Simulation summary

Calculations on the second transition state in the aqueous cleavage of the Hf-O bond of Hf(OH)3-OTi(OH)3 (a cluster model of doped or mixed HfO2) by H3PO4 (3 further explicit waters, etchant at 1 mol/L, a path on which the metal first binds the new group; at this point: H transfer) with B3LYP-D4/C-PCM yield an internuclear distance of the scissile Hf–O bond to the leaving group of 2.203 Å and an imaginary frequency magnitude of 862 cm^-1.